DFT results

cobalt (Co) (P6$_3$/mmc), interstitial N, ferromagnetic phase, N at its ground-state site, 6 Co in its first shell by RPBE => shortest N-Co interatomic distance 1.86 angstrom, distance between the N atom and the closest Co site of the perfect lattice 1.77 angstrom